Computed values

HSE06 on r²SCAN geometries predicts that an O atom (bonded to 3 Zn; to 4 Zn without the defect; 2.98 Å from the defect) at an O vacancy (charge +2; the missing O was bonded to 1 Ga and 2 Zn; nearest metals Zn at 2.0 Å, Ga at 2.0 Å, Zn at 2.5 Å, Zn at 3.2 Å and Ga at 3.2 Å) in non-crystalline Ga-Zn oxide of metal composition Ga:Zn = 1:5 (remark: such values missed their lab check; a learned potential made the glass) has a ¹⁷O quadrupolar coupling constant C_Q of 4.63 MHz. RPBE//r²SCAN+rVV10 predicts that the reaction RuCp2 → C10H9Ru* + H* (dissociative adsorption) on O-precovered Ru(0001) (0.25 ML, hcp hollows, 2×2 overlayer) (lateral cell area of 1.01 nm²) (remark: not checked against measurements) has a ΔE_ads before reaction (negative if bound) of 0.52 eV, an energy of the product relative to the separated reactants of 1.02 eV and a best-site reaction energy, separated reactants to product (best of the sites found) of 0.84 eV. r²SCAN with HSE06 band edges predicts that a molybdenum-on-zirconium substitution in orthorhombic zirconia [Pca2₁, orthorhombic] (remark: less sure for a partly filled d or f shell; the host's gap may be too narrow) has a (2+/1+) CTL above the VBM of 2.48 eV, a (2+/1+) CTL below the CBM of 3.01 eV, a (1+/0) CTL above the VBM of 2.73 eV, a donor ionization energy (1+/0) of 2.77 eV, an acceptor ionization energy (0/1−) of 3.95 eV and a (0/1−) CTL below the CBM of 1.55 eV. B2GP-PLYP-D3(BJ)//ωB97X-D3(BJ) predicts that the gas-phase dissociative ionization e⁻ + GeH2(OH2) → GeH(OH2)⁺ + H + 2 e⁻ (remark: not checked against measurements) has a 0 K thermochemical limit for the reaction of 9.31 eV. r²SCAN predicts that a defect pair of a magnesium-on-zinc substitution and the hydrogen interstitial in wurtzite zinc oxide (charge +1, Cs symmetry, local vibrational mode: the 2nd highest of 7 found about its light atoms, a bend or wag of H across its bond to O) has a harmonic isotopic shift on replacing ¹⁶O with ¹⁸O at a site 0.97 Å from the defect's H of -4.7 cm⁻¹. r²SCAN ΔSCF on r²SCAN+rVV10 geometries gives a surface Al atom (bonded to 6 Ni and 4 Al, and to O of the adsorbate; 0.1 Å above the adsorbate-free surface's top heavy atom; one of 2 alike) beside intact adsorbed O3 on pristine NiAl(110) (adsorbate coverage of 1.08 per nm²) (remark: its lab check passed, but had no case like this; at best metastable, as a reacted form is lower) an aluminum 2p3/2 core-electron binding energy shift (ΔCEBE) from the same level in the substrate of 0.37 eV, an initial-state Al 2p3/2 chemical shift referenced to the substrate signal of 0.42 eV and an Al 2p3/2 XPS shift due to final-state effects, measured from the substrate's own peak of -0.05 eV. CCSD(T)//ωB97X-D3(BJ) gives InCl₃⁻ formation from gaseous InCl₃(NH₃) by electron-induced dipolar dissociation with loss of NH₃⁺ (remark: not checked against measurements) a 0 K thermochemical limit for the reaction of 8.97 eV. r²SCAN+rVV10 gives a free-standing (001) film of 6 cation layers cut from brookite (Pbca) TiO2 (indexed on a 9.2 × 5.4 × 5.1 Å cell, with 3 H2O taken up on each face per 50 Å² cell) (remark: not checked against measurements) a mean effective coordination number CN_eff for cation plane 1 from the top surface and its counterpart from the bottom surface of 5.2, a mean effective coordination number CN_eff for cation plane 2 from the top surface and its counterpart from the bottom surface of 5.7 and a mean effective coordination number CN_eff for cation plane 3 from the top surface and its counterpart from the bottom surface of 5.8. LAK with a full core hole on r²SCAN geometries predicts that an O atom (neighbours Ga at 1.82 Å (which has 4 O), Zn at 1.89 Å (3 O), In at 2.23 Å (6 O); 2.67 Å from the defect) at an O vacancy (charge 0; the missing O was bonded to 1 Ga and 2 Zn; nearest metals Zn at 1.5 Å, Ga at 1.7 Å, Zn at 1.9 Å, Zn at 3.2 Å and Zn at 3.5 Å) in amorphous InGaZnO4 (cooled at 3 K/ps) (remark: such values missed their lab check; a learned potential made the glass) has an O K-edge NEXAFS onset shift referenced to the same atom without the defect of -0.25 eV and an O K-edge absorption centroid shift relative to the same atom without the defect of -0.06 eV. HSE gives B on Si's site next to a vacancy of O in HfSiO4 [I41/amd] (in its lowest form at each charge) (remark: the supercell may bias an open shell's anisotropy; it may have changed its form; not checked against measurements) a CTL (+1/0) referenced to the valence band edge, +2% in-plane biaxial strain on (001) of 4.975 eV. ωB97M-V//ωB97X-D3(BJ) predicts that the gas-phase ion-pair formation e⁻ + InMe3(PH3) → InMe3⁻ + PH3⁺ + e⁻ (remark: not checked against measurements) has a 0 K thermochemical limit for the reaction of 9.91 eV. HSE06-D3//r²SCAN+rVV10 gives ZnCl₂ adsorption on fluorinated bixbyite In₂O₃(111), F coverage 10.1 nm⁻² (non-dissociative adsorption, θ = 0.56 nm⁻²) (remark: not checked against measurements; one of several forms of this termination) an adsorbate binding energy Eb (more negative = stronger binding) of -2.03 eV. LAK on r²SCAN geometries gives an O atom (bonded to 1 In and 3 Zn; 3.48 Å from the defect) at interstitial H (charge -1; as H on metal; nearest metals Ga at 1.6 Å, Zn at 2.6 Å, Zn at 2.9 Å, Zn at 3.0 Å and Zn at 3.0 Å) in amorphous multicomponent oxide with In, Ga and Zn cations in a mole ratio of 1:1:4 (remark: such values missed their lab check; a learned potential made the glass; usually not the lowest form at this charge) a ¹⁷O quadrupolar coupling constant C_Q of 3.27 MHz. r²SCAN gives Al impurity at the bcc Mo Σ7 (321)[1̄11] symmetric tilt GB (substitutional at a Mo site 3.3 Å from the GB plane, one solute per 0.93 nm²) (remark: this method missed its lab check) an impurity segregation energy with respect to the substitutional position in bulk Mo (negative = attractive) of 0.02 eV. a collision-limit estimate on CCSD(T)//PBE0-D3(BJ) with Lindemann falloff predicts that the gas-phase reaction Al(CH3CH(CH3)O)(CH3)2 → Al(CH3CH(CH3)O)(CH3) + CH3 (remark: not checked against measurements) has a log10 of the upper-bound first-order rate constant (s⁻¹) at 300 °C under 100 Pa of N₂ of -13.4. transition-state theory on optB88-vdW//r²SCAN+rVV10 predicts that the reaction MoCl5 → MoCl4* + Cl* at a full inhibitor layer of butylphosphonic acid (bound by BuPO3H2 → PC4H10O3* + ½ H2; 5.4 per nm²), less one molecule per cell, on bare Cu(111) (1.48 nm² cell, gas at 10 Pa) (remark: not checked against measurements; each molecule is taken to wait as the bound ion; from a constrained structure, not a true saddle; the adsorbed precursor is ionized, so this holds only at about one per cell; the inhibitors move aside, over an unknown barrier; the reference layer relaxed to a lower form; the top may be a constrained point on the way into the layer; with estimated vibrations) has an Arrhenius activation energy for reaction from the adsorbed state (400 °C) of 1.41 eV, a log10 of the forward rate constant from the adsorbed state (s⁻¹) at 400 °C of 2.5 and a log10 of the one-way (forward) rate per site in s⁻¹ at 400 °C, with no reverse reaction of -2.4.